{"formula": "Ce-doped orthorhombic Pbcn HfO2 with 12.5% of cation sites doped", "case": "εxx = εyy = +2% referred to the polar phase's (111) plane, this phase's own lowest-energy orientation, one SQS realization, Hf28Ce4O64", "xc": "DFT-r2SCAN", "remark": "not checked against measurements", "energy difference from the polar Pca2_1 film, E − E_film(Pca2_1) [meV per formula unit]": 10.9}
{"formula": "vacancy-compensated Al-doped Pca2₁ ZrO2, Al on 12.5% of cation sites and vacancies on 3.12% of O sites", "case": "εxx = εyy = 0% referred to the polar phase's (111) plane, this phase's own lowest-energy orientation, one SQS realization, Zr28Al4O62", "xc": "DFT (LDA)", "remark": "not checked against measurements; the polar phase is strongly distorted; the best-oriented polar phase is strongly distorted", "energy difference from the polar Pca2_1 film, E − E_film(Pca2_1) [meV per formula unit]": 0.0}